compound  space group  system  theory  remark  result
gas-phase reaction e + PO<sub>2</sub>H → PO<sub>2</sub> + H⁺ + 2e  -  -  r²SCAN-D4//ωB97X-D3(BJ)  not checked against measurements  thermochemical threshold at 0 K 16.86 eV
breakdown of CH<sub>3</sub>C(CH)CH already adsorbed on molybdenum (110) into CH<sub>3</sub>CCH* and CH*  -  -  rev-vdW-DF2  -  d(C–C) at the saddle point for the bond being cleaved 1.88 angstrom; imaginary frequency of the transition state (magnitude, rigid slab) 359 cm⁻¹; Bader charge on the adsorbate in the transition state (net) -1.69 e; ZPE correction to E<sub>a</sub>,fwd -0.05 eV
amorphous Si<sub>3</sub>N<sub>4</sub> with surface densities of 4.3 NH<sub>2</sub> and 4.3 NH per nm²  -  reaction Ru(tmm)(CO)3 → Ru(tmm)(CO)2* + CO (Ru(tmm)(CO)3 = tricarbonyl(trimethylenemethane)ruthenium) at a full inhibitor layer of acetylacetone (enol) (bound by Hacac + NH2* → C5H7O2* + NH3; 3.4 per nm²), less one molecule per cell,, in-plane cell area 1.16 nm²  r²SCAN+rVV10  not checked against measurements; from a constrained structure, not a true saddle; its edge-sharing tetrahedra may be unusually reactive; one patch of a glass that a learned potential made; the slab has a lower form  energy of the transition state with respect to the separated reactants 1.24 eV; activation energy from the adsorbed state 1.89 eV; change in transition-state energy on inhibition, inhibited minus uninhibited, most favourable site on each surface 0.32 eV
Y-substituted Al<sub>0.75</sub>Sc<sub>0.25</sub>N in the layered hexagonal phase, kept flat, with Y at 8.33% cation-site occupancy  -  pinned to the wurtzite polymorph's (0001) surface mesh, biaxial in-plane strain of +1%, cation disorder from a single Al<sub>32</sub>Sc<sub>12</sub>Y<sub>4</sub>N<sub>48</sub> SQS  PBEsol  not checked against measurements  energy referenced to the wurtzite film 171.7 meV per formula unit
gas-phase dissociative electron attachment e⁻ + Si(allyl)F3 → SiF3 + allyl⁻  -  -  r²SCAN-D4//ωB97X-D3(BJ)  not checked against measurements  thermochemical threshold at 0 K 2.89 eV
otherwise H-covered Ge(001)-2×1  -  reaction Ge2H6(g) → Ge2H5* + H* (dissociative adsorption) at the two atoms of one dimer (bare Ge and bare Ge), 2.56 nm² cell  transition-state theory on HSE06-D3(BJ)//r²SCAN+rVV10  r2SCAN+rVV10 missed its lab check on barriers  base-10 logarithm of the per-site rate (s⁻¹, per free site) of barrier crossing from the gas at 1 Torr and 300 °C 2.0; base-10 logarithm of the per-site rate (s⁻¹, per free site) of barrier crossing from the gas at 1 Torr and 400 °C 1.9; base-10 logarithm of the per-site rate (s⁻¹, per free site) of barrier crossing from the gas at 1 Torr and 500 °C 1.9; log10[k(300 °C)/s⁻¹], starting from the adsorbed state 7.1; log10[k(400 °C)/s⁻¹], starting from the adsorbed state 7.9; log10[k(500 °C)/s⁻¹], starting from the adsorbed state 8.4
the reaction CH3C(CH)(CH3)NH2* + O* → CH3C(C)(CH3)NH2* + OH* on Ru(0001)  -  -  optB88-vdW//rev-vdW-DF2  the same calculation in rev-vdW-DF2 missed its lab check  activation barrier with respect to the separately adsorbed reactants 1.45 eV
zinc-blende AlSb  -  tungsten substitutional on aluminum (WAl)  r²SCAN+rVV10  this charge state isn't settled  closest tungsten–antimony distance, charge state -1 2.62 angstrom; magnitude of the W displacement from its lattice site for defect charge -1 0.02 angstrom
wurtzite ZnO with Li on 4.17% of the cation sites and Al on 4.17% of the cation sites  -  stress-free, one quasi-random Zn44Li2Al2O48 cell, single domain  r²SCAN  not checked against measurements  stiffness coefficient C11 204 GPa; stiffness coefficient C12 121 GPa; stiffness coefficient C13 105 GPa; stiffness coefficient C33 213 GPa; stiffness coefficient C44 39 GPa
H out-diffusion at the Al/Ni-terminated NiAl(110) surface  -  1.4 H/nm², subsurface (≤ 2.15 Å deep) → surface, most stable site of each  BEEF-vdW on rescaled rev-vdW-DF2 geometries  not checked against measurements  energy barrier for the entire pathway, neglecting zero-point vibrational energy 0.31 eV
gaseous HfHF  -  name: fluorohydridohafnium  ωB97M-V//ωB97X-D3(BJ)  not checked against measurements; spin-contaminated  vertical ionization potential 7.45 eV; adiabatic ionization energy 7.22 eV; electron affinity at the fixed neutral geometry 0.61 eV; adiabatic electron affinity (AEA) 0.66 eV; E(neutral) − E(anion) at the anion's equilibrium geometry 0.77 eV
amorphous Ga-Zn oxide (Ga:Zn = 1:5)  -  O atom (neighbours Zn at 1.96 Å (which has 3 O), Zn at 2.01 Å (3 O), Zn at 2.03 Å (4 O), Zn at 2.20 Å (4 O); 2.89 Å from the defect) at an O vacancy (charge +1; the missing O was bonded to 4 Zn; nearest metals Zn at 1.6 Å, Zn at 2.1 Å, Zn at 2.7 Å, Zn at 2.7 Å and Ga at 3.2 Å)  r²SCAN  a learned potential made the glass; this form is never the stable one in HSE06  s-like net spin within the atom's PAW radius 0.007 electrons; p-electron spin moment of the atom within its PAW sphere 0.050 electrons
Ge–Si bond cleavage in GeH<sub>2</sub>(OH)-SiH<sub>3</sub> (a cluster model of SiGe) by OH⁻ in aqueous solution  -  3 additional explicit water molecules, 1 M etchant, associative mechanism  LC-ωPBE-D3(BJ)/SMD//B3LYP-D4  this method missed its lab check  Gibbs energy change ΔG for forming the prereaction complex from the separated reactants at 25 °C 18.9 kJ/mol; activation free energy ΔG‡ from the isolated reactants to TS1 at 25 °C (H transfer with formation of the Ge-O bond) 43.9 kJ/mol; G<sub>rel</sub> of the 1st intermediate (adduct, T = 25 °C, referenced to separated reactants) 39.4 kJ/mol; G(TS2) − G(separated reactants) for the Ge–Si bond-breaking step at 25 °C 105.4 kJ/mol; Gibbs free energy of the second intermediate (bond cleaved, new group on the central atom) relative to the separated reactants at 25 °C 89.3 kJ/mol; ΔG(TS3, H transfer) vs. separated reactants at 25 °C 97.1 kJ/mol
HMe-amd adsorbed on Si-terminated MnP-type RhSi(011) (axes b < a < c)  -  HMe-amd: N,N'-dimethylacetamidine  detailed balance with unit sticking on optB88-vdW//rev-vdW-DF2  the same calculation in rev-vdW-DF2 missed its lab check on binding energies  log10(k<sub>d</sub>/s⁻¹) for desorption at 200 °C -4.1; log10(k<sub>d</sub>/s⁻¹) for desorption at 300 °C -0.3; log10(k<sub>d</sub>/s⁻¹) for desorption at 400 °C 2.3
NiSi  Pnma  MnP-type phase, lattice parameters b < a < c, shear deformation in the (010)[100] system with relaxation of the other stresses  r²SCAN  not well converged with the k-mesh, so an early peak may not be real  Cauchy shear stress at 16.4% shear strain 16.3 GPa; Cauchy shear stress at 17.5% shear strain 16.2 GPa; Cauchy shear stress at 18.4% shear strain 15.9 GPa; Cauchy shear stress at 19.2% shear strain 3.18 GPa; Cauchy shear stress at 21% shear strain 2.38 GPa
the gas-phase reaction Cu(NEtMe) → Cu(NHMe) + C2H4  -  -  transition-state theory on ωB97M(2)//PBE0-D3(BJ)  not checked against measurements; the program warned about an electronic state  decadic logarithm of k∞ in s⁻¹ at a temperature of 200 °C -12.7; decadic logarithm of k∞ in s⁻¹ at a temperature of 300 °C -8.2; decadic logarithm of k∞ in s⁻¹ at a temperature of 400 °C -5.0
O vacancy near the amorphous Al<sub>2</sub>O<sub>3</sub>/amorphous InGaZn<sub>4</sub>O<sub>7</sub> interface  -  layer: amorphous Al<sub>2</sub>O<sub>3</sub>, distance from interface 2: 2.1 Å, bonded atoms: 3 Al  HSE06  one site in one model; one charge is only metastable; a nearby site is lower; a lower state of another sort isn't counted; not converged with the cell's size; a lower structure may be missing; this method missed its lab check  (+2/0) charge transition level above the VBM of amorphous Al<sub>2</sub>O<sub>3</sub> 2.83 eV; (+2/0) charge transition level below the CBM of amorphous Al<sub>2</sub>O<sub>3</sub> 2.61 eV
amorphous In-Ga-Zn-O (In:Ga:Zn = 1:3:6)  -  O atom (bonded to 1 In and 2 Zn; to 1 In and 3 Zn without the defect; 3.35 Å from the defect) at an O vacancy (charge +2; the missing O was bonded to 1 Ga and 3 Zn; nearest metals Zn at 2.1 Å, Ga at 2.3 Å, Zn at 2.5 Å, Zn at 2.6 Å and Zn at 3.1 Å)  LAK on r²SCAN geometries  such values missed their lab check; a learned potential made the glass; includes a lasting rearrangement of the glass  electric quadrupole coupling constant C_Q of the O-17 nucleus 3.60 MHz
gas-phase reaction SeCl(OiPr) → SeCl + OiPr  -  -  r²SCAN-D4//PBE0-D3(BJ)  not checked against measurements  BDE at 298 K 224.0 kJ/mol
gas-phase reaction Si(CH3)2(N(CH3)2)2 + Si(OH)2(OSiH3)2 → Si(CH3)2(N(CH3)2)(OSi(OH)(OSiH3)2) + HN(CH3)2  -  second reactant: a molecular model of a geminal silanol; surface modeled: silica  ωB97M-V//ωB97X-D3(BJ)  -  Eckart tunnelling factor κ at 100 °C for the highest TS 1; Eckart tunnelling factor κ at 200 °C for the highest TS 1; Eckart tunnelling factor κ at 300 °C for the highest TS 1; Eckart tunnelling factor κ at 400 °C for the highest TS 1
SiOH adsorbed on Ru/Si-terminated CsCl-type RuSi(110)  -  -  rev-vdW-DF2  -  minimum adsorbate–surface Si–Ru distance 2.29 angstrom; d<sub>min</sub>(Si_ads-Si_surf) 2.79 angstrom; r(O–H) within the adsorbate 0.97 angstrom; r(O–Si) within the adsorbate 1.64 angstrom
amorphous In-Ga-Zn-O (In:Ga:Zn = 3:1:1)  -  O atom (bonded to 2 In and 1 Ga; 2.83 Å from the defect) at an O vacancy holding one H (charge +1; as H on metal; the missing O was bonded to 3 In and 1 Ga; nearest metals Ga at 2.0 Å, In at 2.3 Å, In at 2.4 Å, In at 2.5 Å and In at 2.9 Å)  r²SCAN  such values missed their lab check; a learned potential made the glass  electric quadrupole coupling constant C_Q of the O-17 nucleus 2.96 MHz; electric field gradient asymmetry parameter 0.24
SiBrI<sub>2</sub>* → SiI<sub>2</sub>* + Br* on C49 TiSi<sub>2</sub>(021) (Si-terminated, a < c < b setting)  -  -  rev-vdW-DF2  this method missed its lab check; the surface itself rearranges; an adsorbate has partly split; the barrier may be far too high, as the path may not begin at the reactant's lowest pose; an earlier saddle may be higher  E<sub>a</sub> from the adsorbed reactant 0.59 eV
H segregant at the Σ3 (112)[1-10] STGB in bcc W  -  one segregated atom for every 0.74 nm² of boundary  r²SCAN  this method missed its lab check  minimum segregation energy over all sites, relative to an interstitial site in bulk W (negative if bound) -0.65 eV
hydroxylated monoclinic ZrO<sub>2</sub>(-111) with 4.5 bridging OH nm⁻²  -  reaction O-H* + Ru(EtCp)2 → O-Ru(EtCp)* + EtCpH (Ru(EtCp)2 = bis(ethylcyclopentadienyl)ruthenium), in-plane cell area 1.33 nm²  r²SCAN+rVV10  -  d_Ru-O (new bond, product state) 1.88 angstrom
cyclo[CCHCHCHCH] adsorbed on Si-terminated CoSi2(111) precovered with 16.1 Si per nm²  -  slab cell with a surface area of 1.12 nm²  r²SCAN+rVV10//rev-vdW-DF2  the same calculation in rev-vdW-DF2 missed its lab check on clean surfaces  formation energy (reference species: CH<sub>4</sub>(g), H<sub>2</sub>(g)) 6.51 eV; shift in adsorption energy vs. the clean surface (positive if weaker) 0.26 eV
initially clean Cu(111) after adsorption of 9.1 S atoms per nm²  -  0.66 nm² slab cell  r²SCAN+rVV10  a rebuilt layer, which a real surface needn't reach; from a provisional projection  arithmetic mean of the S-Cu ICOHP over added S atoms bonded to 7 Cu -1.24 eV; avg. S-Cu bond order from ICOBI, added S on 7 Cu 0.16
amorphous oxide of In and Zn in the atomic ratio 1:3  -  Zn atom (bonded to 4 O at 1.98 to 2.05 Å), quenched sample no. 1, free of defects  r²SCAN  such values missed their lab check; a learned potential made the glass  electric quadrupole interaction constant C_Q(⁶⁷Zn) 21.4 MHz; electric field gradient asymmetry parameter 0.27
amorphous InGaZnO<sub>4</sub> cooled from the melt at 270 K/ps  -  Ga atom (bonded to 4 O; 3.22 Å from the defect) at an O vacancy holding one H (charge +1; as H on metal; the missing O was bonded to 1 In, 1 Ga and 2 Zn; nearest metals Ga at 1.9 Å, Zn at 2.0 Å, In at 2.1 Å, Zn at 2.6 Å and Ga at 3.5 Å)  r²SCAN  not checked against measurements; a learned potential made the glass; without the cell's charged background, about 0.2 eV higher per unit of positive charge; with the core hole its sign may differ  Ga 1s XPS binding energy shift (initial-state approximation) referenced to the mean of all Ga sites in the defect-free film -0.27 eV; change in the atom's initial-state Ga 1s binding energy on introducing the defect -0.04 eV
tetragonal Hf<sub>0.5</sub>Zr<sub>0.5</sub>O<sub>2</sub> (P42/nmc) whose cation sites are 12.5% Gd and 6.25% Ti and whose O sites are 3.12% vacant for charge compensation  -  σ = 0, single SQS configuration, Hf<sub>13</sub>Zr<sub>13</sub>Gd<sub>4</sub>Ti<sub>2</sub>O<sub>62</sub>  HSE06  not checked against measurements; the tetragonal cell is distorted, and is tetragonal only on average  direction-averaged optical permittivity 4.47
β-Ga<sub>2</sub>O<sub>3</sub>  C2/m  cobalt substitutional on gallium (CoGa), neutral defects on octahedrally coordinated Ga sites at 1×10²⁰ cm⁻³  PBEsol (partly with r²SCAN force constants) + T-matrix and Boltzmann transport  the same calculation in r2SCAN missed its lab check; the longest shear waves are probably too slow  avg. phonon-defect scattering rate (ΔM only, f = 1 THz) 0.0022 ns⁻¹
amorphous AlN  -  reaction Al-N + H2 → Al-H + H-N of one molecule with one Al-N bond, at one 1.79 Å bond picked for a low product, with the attacked Al bonded to 4 N, and the leaving N to 3 Al at angles of 107° and 136° to the bond, with the molecule beside it, before it reacts  r²SCAN+rVV10  a learned potential made the glass  Al–N distance for the scissile bond (attacked to departing atom) 1.79 angstrom; Al···H separation of the attacked centre and the guest molecule's attacking atom 2.58 angstrom; distance between the attacking H of the molecule and the transferred H 0.75 angstrom; internuclear distance r from the migrating H to the leaving-group N 3.80 angstrom